Simulation summary

According to HSE06, a substitutional Co impurity at the Al site in rhombohedral AlLaO3 (#167) (most favourable atomic arrangement for each defect charge) (remark: rough, as the host's stress is far from linear; the supercell may bias an open shell's anisotropy; a doubtful electronic state; not checked against measurements) has a Fermi level above E_V at which the stable charge state changes between 0 and -1, for a hydrostatic volume change of -1.5% of 2.817 eV, a Fermi level above E_V at which the stable charge state changes between 0 and -1, for a hydrostatic volume change of +1.5% of 2.465 eV, a (0/-1) charge transition level above the VBM at +2% biaxial strain in the (001) plane of 2.155 eV, a Fermi level above E_V at which the stable charge state changes between 0 and -1, at -1% strain under uniaxial stress along [100] of 2.592 eV and a Fermi level above E_V at which the stable charge state changes between 0 and -1, at +1% strain under uniaxial stress along [100] of 2.563 eV.

According to r2SCAN+rVV10, the band of the Mo-P stretch of P bonded to three In and Mo (mixed with the motion of the slab's own bonds; one mode per cell) at the reacting site after the step MoO2Cl2 → MoO2Cl* + Cl* on bare InP(110) surface with no adsorbates (supercell cross-section 1.5 nm²) (remark: the product may have lower forms) has an average length of the stretching bonds of 2.350 Å, a longitudinal Cartesian force constant between the bonded atoms of 10.6 eV/Å² and a participation of the named motion in the band of 69 %.

According to binary-encounter-Bethe (BEB) theory on Hartree-Fock orbitals with an ωB97M-V threshold, gaseous GeH2Me (name: dihydrido(methyl)germanium) (remark: this method missed its lab check) has a σ_max (total electron-impact ionization) of 7.53 Å².

At the DD-PBE0 on HSE06 geometries level, a substitutional Ru impurity at the In site in bixbyite In2O3 (charge +1, spin 1, on the In site with 6 O at a mean 2.18 Å, about Ci symmetry, nucleus: Ru with 6 O at 1.97 to 2.05 Å, part of the defect and with the most spin) shows a N↑ − N↓ in the atom's Voronoi cell of 1.619 electrons.

According to HSE06 on r2SCAN+rVV10 geometries, polar orthorhombic Hf0.5Zr0.5O2 (space group 29) with cation-site Ca at 6.25% and compensating O vacancies on 3.12% of the O sublattice (ε_xx = ε_yy = -2% referred to the polar phase's (111) plane, this phase's own lowest-energy orientation, one SQS realization, Hf15Zr15Ca2O62) (remark: not checked against measurements) has a theoretical band-gap energy (counting any defect levels) of 5.1 eV.

According to RPBE, Cu at the Σ3 symmetric tilt GB (coherent twin, plane (112), axis [1-10]) in bcc W (with 1.36 solute atoms per square nanometre) (remark: the same calculation in r2SCAN missed its lab check) has a segregation energy at the most favorable segregation site, referenced to the lowest-energy bulk W site (negative means segregation is favorable) of -0.37 eV.

At the HSE06 on r2SCAN geometries level, an O atom (bonded to 3 Ga; 1.73 Å from the defect) at interstitial H (charge +1; as a hydroxyl; nearest metals Ga at 2.3 Å, In at 2.4 Å, Ga at 2.5 Å, In at 2.7 Å and Ga at 2.8 Å) in amorphous In-Ga oxide (In:Ga = 1:5) (remark: such values missed their lab check; a learned potential made the glass) shows a ¹⁷O quadrupolar coupling constant C_Q of 5.67 MHz.

According to RPBE on r2SCAN+rVV10 geometries, a zero-bias junction of w-Al0.67Sc0.33N(0001) with Ti-terminated TiN(111) on both sides (8 cation planes thick, ordered alloy with zigzag chains of the rarer cation, rock-salt TiN strained to fit the film, abrupt single-domain model, polarized from bottom to top, with one added H atom in the layer of cation plane 5 from the bottom, one per 55 Å², neutral cell) (remark: not checked against measurements; the electrode is strained by up to 5.6%) has a hydrogen insertion energy referenced to H2 at 0 K, uncorrected of 1.41 eV.

According to r2SCAN on HSE06 geometries, a substitutional C impurity at the N site complexed with a substitutional Zn impurity at the Al site in AlN (charge -1, spin 1/2, about C3v symmetry, nucleus: Al with 4 N at 1.89 to 1.93 Å, 2.86 Å from the atom with the most spin) has an aluminum-27 nuclear quadrupole coupling eQV_zz/h of 3.99 MHz and a N↑ − N↓ in the atom's Voronoi cell of 0.004 electrons.

According to r2SCAN+rVV10, a wurtzite-structured Zn0.67Mg0.33O(0001) thin film with titanium (0001) top and bottom electrodes shorted together (8 cation planes thick, ordered alloy, zigzag chains of the rarer cation, strained hcp Ti (film lattice), single domain, planes indexed from the interface at the tail of the polarization arrow) (remark: not checked against measurements; an electrode reconstructed; an interface reacted) has a plane-resolved DOS at E = E_F in cation plane no. 1 of 0.068 per eV per cation, a plane-resolved DOS at E = E_F in cation plane no. 2 of 0.0058 per eV per cation, a plane-resolved DOS at E = E_F in cation plane no. 3 of 0.0015 per eV per cation, a plane-resolved DOS at E = E_F in cation plane no. 4 of 0.0011 per eV per cation, a plane-resolved DOS at E = E_F in cation plane no. 5 of 0.0013 per eV per cation and a plane-resolved DOS at E = E_F in cation plane no. 6 of 0.0066 per eV per cation.

According to r2SCAN, an O atom (bonded to 1 Ga and 3 Zn; 3.14 Å from the defect) at an O vacancy (charge 0; the missing O was bonded to 1 Ga and 3 Zn; nearest metals Zn at 1.6 Å, Ga at 1.6 Å, Zn at 2.4 Å, Zn at 2.4 Å and Ga at 3.2 Å) in amorphous gallium zinc oxide with an atomic Ga:Zn ratio of 1:5 (remark: such values missed their lab check; a learned potential made the glass) has a ¹⁷O quadrupolar coupling constant C_Q of 3.85 MHz and an asymmetry parameter of the nuclear quadrupole interaction of 0.52.

According to LAK with a full core hole on r2SCAN geometries, an O atom (neighbours Ga at 1.87 Å (which has 4 O), Zn at 1.89 Å (4 O), In at 2.24 Å (5 O), In at 2.55 Å (5 O)) in In-Ga-Zn oxide (amorphous, 10:1:1 metal atomic ratio) (sample 7, generated by quenching, no defect introduced, smeared by 1 eV, energy axis anchored to the peak position measured for ZnO) (remark: such values missed their lab check; a learned potential made the glass) has an O K-edge absorption onset at a cross section of 0.25 Mb of 531.91 eV, an O K-edge XAS centroid (528–548 eV) of 538.52 eV, an O K-edge XAS peak position (1st of 3 peaks) of 533.8 eV, a hν at the 2nd of 3 O K-edge absorption maxima of 537.8 eV and an energy of the 3rd of 3 absorption maxima at the oxygen K edge of 544.4 eV.

According to r2SCAN, Rh_i in amorphous Y2Si2O7 (charge state 0, averaged over the lowest-energy site in each cell) (remark: this method missed its lab check; a learned potential made the glass) has a nearest-neighbor distance of Rh of 2.09 Å.

At the r2SCAN with semicore states level, a Ga atom (bonded to 4 O at 1.82 to 1.87 Å) in amorphous indium gallium oxide with an atomic In:Ga ratio of 1:2 (defect-free, melt-quenched sample 7) (remark: such values missed their lab check; a learned potential made the glass) shows a C_Q(⁷¹Ga) of 19.3 MHz.

At the transition-state theory on rev-vdW-DF2//r2SCAN+rVV10 level, the reaction O-AlMeCl* + OH → O-AlCl(OH)* + Me (ligand's substitution by a radical; following O-H* + AlMe2Cl → O-AlMeCl* + CH4; the grafted Al is bonded to one O and one OH of the surface) on α-cristobalite SiO2(101) with single silanols (one OH per surface Si) at 4.9 per nm² (periodic surface cell, 1.63 nm²) (remark: not checked against measurements; a barrierless path may exist; the saddle may be that of another motion; the surface has already gained unpaired spins) shows a log10 of the rate constant in s⁻¹ from the adsorbed state at 100 °C of 8.9, a log10 of the rate constant in s⁻¹ from the adsorbed state at 200 °C of 9.3, a log10 of the rate constant in s⁻¹ from the adsorbed state at 300 °C of 9.6 and a log10 of the rate constant in s⁻¹ from the adsorbed state at 400 °C of 9.8.

At the r2SCAN on r2SCAN+rVV10 geometries level, a surface Rh atom (bonded to 9 Rh, and to W of the adsorbate; 0.1 Å above the adsorbate-free surface's top heavy atom) beside the adsorbed product of the step WCl5 → WCl4* + Cl* on clean Rh(111) (θ = 1.01 nm⁻²) (remark: the product may have lower forms) shows a Rh Bader charge (ground state) of -0.18 e and an atoms-in-molecules (AIM) charge on Rh with the core vacancy present and its charge counted of -0.29 e.

At the DD-r2SCAN level, a substitutional Ge impurity at the Si site complexed with a substitutional Mg impurity at the Si site in 4H-SiC (at the h site of Si and the k site of Si, spin moment 2 μB in charge state 0 and 1 μB in charge state -1) (remark: the pair isn't bound at some charges; such values missed their lab check) shows a vertical emission energy for radiative electron capture at charge state 0 of 2.32 eV, an optical ionization energy (vertical) for electron detrapping from charge -1 of 2.99 eV, a photon energy of vertical emission on hole capture at charge -1, if radiative of 0.51 eV and a vertical valence-band-to-defect transition energy, initial charge 0 of 1.18 eV.

At the CCSD(T) with a fixed core hole on r2SCAN+rVV10 geometries level, an N atom (bonded to H and 2 C) of gaseous dimethylamine (HNMe2) (free molecule) shows a N 1s chemical shift referenced to the nitrogen atom bonded to 3 H in the free NH3 molecule of -0.67 eV.

According to r2SCAN on r2SCAN+rVV10 geometries, a surface Cu atom (bonded to O, and to O of the adsorbate; 0.5 Å below the adsorbate-free surface's top heavy atom; one of 2 alike) beside reacted 2,2,6,6-tetramethyl-3,5-heptanedione (enol) (split into C11H19O2 (on Cu) and H (on O)) on Cu2O(111) (clean surface) (θ = 0.81 nm⁻²) (remark: another termination may be more stable; the surface is metastable, as it has a lower form; includes a rearrangement of the slab; other products may be lower) has a Cu Bader charge (ground state) of 0.61 e, an atoms-in-molecules (AIM) charge on Cu with the core vacancy present and its charge counted of 1.18 e and a spread of the Cu 2p3/2 initial-state shifts across like atoms (highest minus lowest) of 0.25 eV.

According to HISS, Mg on Al's site near the interface of amorphous Al2O3 on amorphous InGa3Zn2O8 (0.0 Å into the amorphous InGa3Zn2O8 from interface 1, at a site bonded to 5 O) (remark: one site in one model; shallow levels aren't counted) has a lowest-formation-energy charge state with the Fermi level at the valence band edge of amorphous InGa3Zn2O8 of 1 e and a thermodynamically stable charge state for E_F at the a-InGa3Zn2O8 CBM of -1 e.

At the PBE0-D4//rev-vdW-DF2 level, solid C16H36N2O2Sb2 (SMILES CC(C)(C)[O][Sb]12=[Sb]([O]C(C)(C)C)([N]1C(C)(C)C)[N]2C(C)(C)C) (crystal of discrete molecules packed in P21/c, 2 f.u. in the primitive cell) (remark: the same calculation in rev-vdW-DF2 missed its lab check on differences between like compounds; melting and decomposition are ignored) shows a log10 vapour pressure (Pa) at 25 °C of -1.6, a log10 vapour pressure (Pa) at 100 °C of 2.2, a log10 vapour pressure (Pa) at 150 °C of 4.0, a log10 vapour pressure (Pa) at 200 °C of 5.4 and a sublimation point at 1 Torr of 370 K.

According to rev-vdW-DF2, CH3C(CH)(CH2)NH2_ads on platinum (111) (remark: this method missed its lab check) has a formation energy taking CH4(g), NH3(g) and H2(g) as reference states of 2.69 eV.

According to r2SCAN ΔSCF on r2SCAN+rVV10 geometries, a Hf atom (in C4H12HfN2; bonded to 2 N, and to 4 O of the surface) of the adsorbed product of the step O-H* + O-Hf(NMe2)3* → (O)2Hf(NMe2)2* + HNMe2 (earlier: Hf(NMe2)4 binds at O-H and loses NMe2 as HNMe2) on hydroxylated m-ZrO2(-111) at a bridging OH coverage of 4.5 nm⁻² (θ = 0.75 nm⁻²) (remark: its lab check passed, but had no case like this; its calibration, in a metal, may not carry over; the product may have lower forms; less sure for a transition metal in a compound) has a Hf 4f7/2 BE (vs. E_vac of the adsorbate-free surface, one-point calibration to experiment) of 19.94 eV.

According to LAK with a full core hole on r2SCAN geometries, an O atom (neighbours Zn at 1.94 Å (which has 4 O), In at 2.11 Å (6 O), In at 2.15 Å (5 O)) in amorphous indium zinc oxide with an atomic In:Zn ratio of 2:1 (sample 3, generated by quenching, no defect introduced, smeared by 1 eV, energy axis anchored to the peak position measured for ZnO) (remark: not checked against measurements; a learned potential made the glass) has an absolute height of the 1st of 2 peaks in the oxygen K-edge absorption spectrum of 0.79 Mb and a maximum cross-section σ_max of O K-edge absorption peak 2 of 2 of 0.74 Mb.

According to RPBE on r2SCAN geometries, Na diffusing by the vacancy mechanism in IrSi (#62) (replacing silicon, paired with a silicon vacancy, b the shortest and c the longest axis) (remark: the same calculation in r2SCAN missed its lab check; may not be converged with the cell's size; an upper bound) has an E_a for diffusion at constant c_v of 0.72 eV.

According to r2SCAN+rVV10//rev-vdW-DF2, the elementary step SiCl2(CH3)2* + * → SiCl2CH3* + CH3* on Cu(111) (remark: not checked against measurements) has a ΔE of reaction with adsorbates at infinite separation of 0.20 eV.

At the HSE06 on r2SCAN geometries level, a Ga atom (bonded to 4 O; 3.61 Å from the defect) at an O vacancy holding two H (charge +2; as one H on metal and a hydroxyl; the missing O was bonded to 2 Ga and 2 Zn; nearest metals Ga at 1.7 Å, Ga at 2.3 Å, Zn at 2.4 Å, Zn at 2.5 Å and Ga at 3.5 Å) in amorphous gallium zinc oxide with an atomic Ga:Zn ratio of 2:1 (remark: such values missed their lab check; a learned potential made the glass) shows a C_Q(⁷¹Ga) of -15.0 MHz.

At the r2SCAN with HSE06 band edges level, a substitutional Sc impurity at the Hf site in ordered Hf0.5Zr0.5O2 (#4) (chemically ordered alloy, elemental reservoirs (Δμ_i = 0 for all species)) (remark: not checked against measurements) shows a defect formation energy at mid-gap of 0.83 eV and a q minimizing the formation energy E_f(q) at E_F = E_g/2 above the VBM of -1 e.

According to r2SCAN, diffusion of Sc-site Ti via Sc vacancies in C-type Sc2O3 (path: the lowest for long-range travel, charge -2) (remark: a rival form or path lies close; not checked against measurements) has a lowest principal value of the elastic dipole difference, saddle point minus orientation-averaged ground state (positive = expansive) of -5.2 eV, a middle eigenvalue of ΔP = P_saddle − ⟨P_ground state⟩, with ⟨ ⟩ the average over orientations (positive for lattice expansion) of 6.6 eV and a largest principal value of the saddle-point elastic dipole tensor relative to the orientationally averaged ground-state dipole tensor (positive for lattice expansion) of 17.1 eV.

According to r2SCAN, diffusion of the N vacancy along the Σ9 (221)[1-10] symmetric tilt grain boundary in rock-salt TiN (remark: not checked against measurements) has a segregation energy of the defect from the TiN lattice interior (negative = trapped at the boundary) of -0.27 eV.

At the r2SCAN molecular dynamics level, one impact of a neutral 35 eV Ar atom on clean Si0.5Ge0.5(100)-p(2×2) surface with buckled dimers (0° off-normal, 0 K slab, initial line of flight 0.80 Å from Ge in the top layer and 1.81 Å from Ge at z = 1.5 Å, depth z positive into the slab from the outermost host atom) (remark: one trajectory, not a mean) shows a ΔE_pot(t = 224.9 fs) of 19.61 eV and a ΔE_pot(t = 434.9 fs) of 15.67 eV.

At the RPBE//r2SCAN+rVV10 level, the removal of one surface atom as H2O(g) on rutile-type GeO2(110) slab with 8.4 HCl per nm² adsorbed on its originally bare surface (1.07 nm^2 surface supercell) (remark: not checked against measurements; an upper bound; sensitive to the slab's thickness) shows a ΔE_rem (minimum over sites found, any ligands supplied by the surface) of 0.81 eV.